Simulation summary

Hf2MnCo5B2 (space group P4/mbm, tetragonal)
functional: DFT-r2SCAN
cell volume per atom: 11.3 Å³/atom

MgTiB4 (space group P6/mmm, hexagonal), spin-orbit: if heavy
functional: DFT-r2SCAN
phonon-limited resistivity at 300 K along the most conductive direction (r2SCAN, with any spin-orbit correction): 7.29 uOhm cm
resistivity anisotropy ρ_max/ρ_min (r2SCAN, with any spin-orbit correction): 5.00
r2SCAN Ziman electron-phonon resistivity at 77 K, SOC-corrected where applicable: 0.15 uOhm cm
temperature coefficient of the phonon-limited resistivity at 300 K: 0.635 % per K
Drude relaxation time at 300 K (r2SCAN, with any spin-orbit correction): 27.1 fs
r2SCAN plasma energy including any spin-orbit correction: 4.26 eV